DFT results

Compound & Symmetry & System & Method & Remark & Result \\
\hline
the transition state of the gas-phase protolysis TaBr4Cl + HCl → TaBr3Cl2 + HBr & - & singlet path & ωB97X-D3(BJ) & - & breaking Ta–Br bond length 2.73 Å; bond order (Mayer) of the Ta–Br bond undergoing cleavage 0.58; breaking H–Cl bond length 1.59 Å; bond order (Mayer) of the H–Cl bond undergoing cleavage 0.40; d(Ta–Cl) of the forming bond 2.54 Å; Mayer bond order (MBO) of the Ta–Cl bond being formed 0.65 \\
a 4-atom Mo cluster on bare α-MoO3(010) & - & lowest form found, unreacted with the surface & HSE06+D3(BJ)//r2SCAN+rVV10 & the same calculation in r2SCAN+rVV10 missed its lab check; an atom lies within the surface; includes a change of depth between the clusters; a larger cell may hold a lower, longer shape; the program warned about an electronic state & energy to split into supported clusters of 2 and 2 atoms 0.03 eV \\
the reaction SiH3Cl* → SiH2Cl* + H* on Ni/Si-terminated NiSi(111) precovered with 2.6 PF3 per nm² & - & 1.16 nm² cell & optB88-vdW//rev-vdW-DF2 & the same calculation in rev-vdW-DF2 missed its lab check on clean surfaces' barriers & activation energy of the reverse reaction from the separately adsorbed products 1.91 eV; ETS − E(gas-phase reactant) 0.09 eV \\
baddeleyite (ZrO₂) & - & defect pair of a nitrogen-on-oxygen substitution and a magnesium-on-zirconium substitution, most favourable atomic arrangement for each defect charge & DFT-HSE06 & not checked against measurements & lowest eigenvalue of the elastic dipole tensor in charge state +1, with the Fermi level at the VBM (positive for lattice expansion) -2.9 eV; intermediate principal component of the defect elastic dipole in charge state +1, Fermi energy at the valence-band maximum, positive for a defect that expands the host 4.2 eV; highest elastic dipole principal value for the defect with charge +1, Fermi level at the top of the valence band (expansion positive) 9.0 eV \\
amorphous oxide with a metal composition of In:Ga:Zn = 4:1:1 & - & Ga atom (bonded to 4 O; 3.37 Å from the defect) at an O vacancy (charge 0; the missing O was bonded to 4 In; nearest metals In at 2.0 Å, In at 2.1 Å, In at 2.5 Å, In at 2.7 Å and Ga at 3.4 Å) & DFT-r2SCAN & not checked against measurements; a learned potential made the glass; with the core hole its sign may differ & ΔEB(Ga 1s, initial state) with respect to the pristine-film Ga average -0.25 eV; ΔEB(Ga 1s, initial state) with respect to the same site in the defect-free cell -0.10 eV \\
ZrHfO₄ & Pc, #7 & defect pair of the hydrogen interstitial and a silicon-on-hafnium substitution, polar orthorhombic phase, Hf and Zr in alternate (001) planes, charge 0, spin 1/2, about C1 symmetry, nucleus: Zr with 7 O at 2.09 to 2.31 Å, 3.3 Å from the atom with the most spin & PBEsol on HSE06 geometries & this charge is never the stable one; the isotropic part lacks core polarization & Zr-91 spin-dipolar hyperfine constant A_dip (A∥ = A_iso + 2A_dip) -0.94 MHz \\
amorphous-phase WO₃ & - & reaction W-O + HCl → W-Cl + H-O of one molecule with one W-O bond, at a representative 1.69 Å bond between W and O, attacked W bonded to 5 O, the O that leaves bonded to 1 W & rev-vdW-DF2 on r2SCAN+rVV10 geometries & barely checked against measurements; a learned potential made the glass; its cells are open ones, with large voids; probably about 0.2 eV too low, to judge by coupled cluster on molecules; the search is unsure in glasses with a metal; the attacked bond doesn't fully break & E(TS) − E(free molecule) − E(empty glass) 0.64 eV; activation energy relative to the molecule's lowest-energy state next to the bond 0.46 eV \\
4H-SiC & - & defect pair of a scandium-on-silicon substitution and a magnesium-on-silicon substitution, 4H polytype, charge 0, spin 3/2, on the hexagonal site of Si and the quasi-cubic site of Si, about Cs symmetry, nucleus: Sc with 4 C at 2.10 to 2.15 Å, part of the defect, 2.1 Å from the atom with the most spin & DFT-HSE06 & transition-metal guests' couplings missed their lab check; the ground state is unsure & ⁴⁵Sc principal hyperfine coupling constant (smallest in magnitude) 3.75 MHz; principal ⁴⁵Sc hyperfine coupling constant (second largest in magnitude) 3.99 MHz; ⁴⁵Sc A-tensor principal component of largest magnitude 26.9 MHz; core-polarisation contribution to A_iso(⁴⁵Sc) -3.43 MHz \\
MgZn3Se4 & P-43m & Hf on Mg's site, an ordered alloy & DFT-HSE06 & - & free-to-bound emission linewidth at room temperature (hole capture in charge state +1) 0.32 eV \\
a 6-atom Fe cluster on α-cristobalite SiO2(101) with 4.9 F per nm² & - & lowest heaped or upright form & r2SCAN+rVV10 & - & d_min(Fe-Fe) in the cluster 2.33 Å; minimum distance to surface O atoms 2.03 Å; Bader net charge on the supported cluster (positive = electron-deficient) 1.00 e; μ_spin(cluster), Hirshfeld 19.8 Bohr magnetons; cluster–support adhesion energy, E_adh (gas-phase cluster fixed in the adsorbed geometry as reference, positive for binding) 1.19 eV \\
Ge(100)-(2×1), with one Br on each dimer atom & - & etch step (*Ge)2GeBr2 + H2O(g) → (*Ge)GeBr2(OH) + *GeH (H2O breaking the Ge-Ge back bond; once the site has reacted with 1 Br2), 1.28 nm² cell & rev-vdW-DF2//r2SCAN+rVV10 & not checked against measurements; includes the strain of a crowded layer; one ligand starts as a bridge to another atom; other bonds change too & relative energy of the product (separated reactants = 0) -0.24 eV \\
one Ne atom on free-standing monolayer 1H-WS2 with a vacancy of one W and three of its S neighbours (cut from the upper face) & - & at the transition state for passing through & r2SCAN+rVV10 & the defect has reconstructed, with an atom moved to another site & largest harmonic wavenumber from the guest-only partial Hessian (sheet frozen) 330 cm^-1; ω_harm of the guest (2nd highest mode, fixed sheet) 232 cm^-1 \\
β-Si₃N₄(0001) surface bearing 6.0 OH and 6.0 NH per nm², with 1.3 HF per nm² adsorbed & - & surface area of 1.50 nm² per cell & r2SCAN+rVV10 & a rebuilt layer, which a real surface needn't reach; the starting surface has a lower form & valence band maximum of the slab's upper half relative to vacuum -5.62 eV; conduction band minimum of the slab's upper half relative to vacuum -0.99 eV \\
bimolecular surface reaction of Al(CH₃)₃ and MoO₂I₂ adsorbates to Al(CH₃)₃I and MoO₂I adsorbates on the (111) face of molybdenum & - & - & harmonic transition-state theory on r2SCAN+rVV10//rev-vdW-DF2 & the same calculation in rev-vdW-DF2 missed its lab check on barriers; a pose with a barely broken bond is lower; the barrier may be far too high, as the path may not begin at the reactant's lowest pose; only an estimate, as no saddle converged; further bonds break past the saddle & log10 kb (s⁻¹ per site, unit coverages) at 300 °C 0.7 \\
In-Zn-O in the amorphous phase (In:Zn at. ratio 5:1) & - & O atom (bonded to 4 In; 3.11 Å from the defect) at interstitial H (charge -1; as H on metal; nearest metals In at 1.8 Å, In at 1.9 Å, In at 3.0 Å, In at 3.5 Å and Zn at 3.6 Å) & HSE06 on r2SCAN geometries & such values missed their lab check; a learned potential made the glass; usually not the lowest form at this charge & ¹⁷O quadrupole coupling C_Q (eQV_zz/h) -1.42 MHz \\
h-BN & P63/mmc & B on N's site next to C on N's site, at the measured lattice, charge +1, atom: B with 3 B at 1.55 to 1.90 Å and 1 C at 1.68 Å, part of the defect & DFT-r2SCAN & - & ground-state q_Bader(B) -0.12 e; change in B Bader charge relative to the perfect crystal -2.34 e \\
gas-phase ligand exchange between ReF₆ and BCl₃ to form ReClF₅ and BCl₂F & - & - & ωB97X-D3(BJ) & - & newly formed Re–Cl bond distance in product 1 2.24 Å; Mayer bond order of the new Re-Cl bond in the first product 1.22; Re Hirshfeld charge (first product) 0.84 e; B-F bond length in the second product (bond formed by the reaction) 1.32 Å; BO_Mayer(B–F) of the new bond in product 2 1.27; q_Hirshfeld(B) in product 2 0.25 e \\
polar orthorhombic (Pca21) Hf0.5Zr0.5O2 with Tb on 6.25% of the cation sites and compensating vacancies on 1.56% of the O sites & - & stress-free, one quasi-random Hf15Zr15Tb2O63 cell & r2SCAN+rVV10 & - & mean atomic charge of Tb from Bader analysis 2.19 e; mean atomic charge of Hf from Bader analysis 2.73 e; mean atomic charge of Zr from Bader analysis 2.69 e; mean atomic charge of O from Bader analysis -1.36 e \\
the gas-phase abstraction Hf(CH3O)4 + CH3 → Hf(CH3O)3(HCHO) + CH4 & - & - & PBE0-D3(BJ)//ωB97X-D3(BJ) & the same calculation in ωB97M-V missed its lab check on transition metals' reaction enthalpies & heat of reaction ΔH at 298 K -48.3 kJ/mol \\
the reaction Al(C2H5)2(EtCp)* → Al(C2H5)2* + (EtCp)* on Al-terminated Ni2Al3(10-11) & - & - & rev-vdW-DF2 & this method missed its lab check & ETS − E(gas-phase reactant) -2.12 eV \\
the aqueous cleavage of the Zr-N bond of ZrF3-NH2 (a cluster model of the oxidised surface of a nitride of Zr) by HF & - & 3 further explicit waters, etchant at 1 mol/L, a path on which the metal first binds the new group & LC-ωPBE-D3(BJ)/SMD//B3LYP-D4 & this method missed its lab check; the metal has fewer neighbors than in many solids, so may react far more easily than its film; the metal may hold too few waters; ωB97M-V's barriers on metals are below measured ones & Gibbs free energy barrier at 25 °C (largest rise from the reactants or any preceding minimum) 46.3 kJ/mol; log10 k (Eyring, per bond, k in s⁻¹, 25 °C, 1 M etchant) 4.7 \\
hydroxylated rutile SnO2(110), with 4.7 terminal OH and 4.7 bridging OH per nm² & - & ordered monolayer of the silanetriol C10H7F17O3Si (O-H* + R-Si(OH)3 → O-Si(OH)2R* + H2O, R = 1H,1H,2H,2H-perfluorodecyl), 2.33 molecules per nm², 1 per cell & BEEF-vdW on rev-vdW-DF2 geometries & this kind of calculation missed its lab check; sensitive to the slab's thickness; such changes were mostly too negative; the silanes aren't cross-linked & WF shift vs. uncoated substrate (flat-band vacuum-level step) 1.36 eV \\
In-Ga-O in the amorphous phase (In:Ga at. ratio 1:5) & - & O atom (bonded to 2 In and 1 Ga; 3.50 Å from the defect) at an O vacancy (charge 0; the missing O was bonded to 1 In and 2 Ga; nearest metals Ga at 1.5 Å, Ga at 1.7 Å, In at 2.2 Å, Ga at 3.5 Å and Ga at 3.6 Å) & HSE06 on r2SCAN geometries & such values missed their lab check; a learned potential made the glass & ¹⁷O quadrupole coupling C_Q (eQV_zz/h) 6.25 MHz \\
gas-phase dissociative ionization e⁻ + Hf(CF3)(NMe2)3 → Hf(CF3)(NMe2)2⁺ (rearranged) + NMe2 + 2 e⁻ & - & - & r2SCAN-D4//ωB97X-D3(BJ) & not checked against measurements & 0 K thermochemical limit for the reaction 8.26 eV \\
Al(CH₃CH(CH₂)CH₃)3(ads) → Al(CH₃CH(CH₂)CH₃)2(ads) + CH₃CH(CH₂)CH₃(ads) on NiAl(110) (Al/Ni termination) precovered with 7.3 CO per nm² & - & in-plane cell area 1.64 nm² & optB88-vdW//rev-vdW-DF2 & the same calculation in rev-vdW-DF2 missed its lab check on clean surfaces' barriers; it may split as it lands; the barrier may be far too high, as the top wasn't joined to the reactant; no saddle, as the path falls straight to the products & activation energy along the proposed path, from the adsorbed reactant 0.73 eV \\
Ni₂Si & Pnma, #62 & structure type Co₂Si, b < a < c, shear plane (101), shear direction [010], all other σij = 0 & DFT-r2SCAN & - & volume strain εV under 1.4% applied shear strain 0.0 %; volume strain εV under 3.5% applied shear strain 0.1 %; volume strain εV under 7% applied shear strain 0.3 %; volume strain εV under 10.5% applied shear strain 0.6 %; volume strain εV under 14% applied shear strain 1.0 %; volume strain εV under 17.5% applied shear strain 1.4 % \\
reaction of Al(CH₃O)(CH₃)₂ with CH₃OH to form Al(CH₃O)₂(CH₃) and CH₄ in the gas phase & - & - & ωB97X-D3(BJ) & - & reacting Al-C bond length in reactant 1 1.95 Å; Mayer bond order (MBO) of the reactive Al–C bond in the first reactant 1.07; Al Hirshfeld charge (first reactant) 0.62 e; H–O bond length (reacting bond, second reactant) 0.96 Å; Mayer bond order (MBO) of the reactive H–O bond in the second reactant 0.98 \\
monoclinic HfO₂ & P2₁/c, #14 & defect pair of a niobium-on-hafnium substitution and a barium-on-hafnium substitution, charge 0, spin 1/2, about C1 symmetry, nucleus: Hf with 7 O at 2.03 to 2.22 Å, 2.17 Å from the atom with the most spin & PBEsol on HSE06 geometries & this charge is never the stable one; the isotropic part lacks core polarization & ¹⁷⁷Hf isotropic hyperfine parameter a_iso -8.59 MHz; ¹⁷⁷Hf anisotropic hyperfine parameter b (A∥ = a + 2b) -0.43 MHz \\
surface reaction COOH* → CO₂* + H* on aluminum-terminated D023-ZrAl₃(110) & - & - & harmonic transition-state theory on rev-vdW-DF2 & this method missed its lab check on barriers & lg(k_fwd/s⁻¹) at 200 °C 1.9; lg(k_fwd/s⁻¹) at 300 °C 3.8; lg(k_fwd/s⁻¹) at 400 °C 5.2; log10 kb (s⁻¹ per site, unit coverages) at 300 °C 1.6 \\
Ga-Zn-O in the amorphous phase (Ga:Zn at. ratio 5:1) & - & H atom (neighbours Zn at 1.64 Å (which has 3 O), Ga at 1.76 Å (4 O); nearest O at 2.29 and 2.39 Å) at an O vacancy with one H 2.2 Å away (charge -1; as H on metal; the missing O was bonded to 2 Ga and 1 Zn; the metals nearest to the vacant site are Ga at 1.4 Å, Ga at 1.6 Å, Zn at 2.4 Å, Ga at 2.7 Å and Zn at 3.1 Å) & LAK on r2SCAN geometries & such values missed their lab check, which had only other elements; a learned potential made the glass; metals trap two of the electrons & quadrupolar coupling C_Q(²H) 0.086 MHz; ηQ 0.14 \\
Si₀.₅Ge₀.₅(100) decorated with OH on each dimer's Si atom and H on its Ge atom, zigzag along the row & - & band of the antisymmetric N-C stretch of CH3 bonded to N (3 modes per cell) at the reacting site after the step O-H* + Hf(NMe2)4 → O-Hf(NMe2)3* + HNMe2, in-plane cell area of 1.2 nm² & DFT-PBEsol & not checked against measurements; one random arrangement of the alloy; the product may have lower forms & per-cell infrared absorption intensity for light polarized normal to the surface 32 km/mol \\
amorphous oxide with a metal composition of In:Ga:Zn = 3:2:1 & - & Ga atom (bonded to 4 O; 3.55 Å from the defect) at interstitial H (charge -1; as a hydroxyl; nearest metals In at 2.4 Å, Zn at 2.4 Å, In at 2.5 Å, Ga at 2.6 Å and In at 3.1 Å) & DFT-r2SCAN & not checked against measurements; a learned potential made the glass; metals trap two of the electrons, and in HSE06 such forms are almost never as stable as charge +1; without the cell's charged background, about 0.2 eV higher per unit of positive charge; with the core hole its sign may differ & ΔEB(Ga 1s, initial state) with respect to the pristine-film Ga average -0.01 eV; ΔEB(Ga 1s, initial state) with respect to the same site in the defect-free cell 0.01 eV \\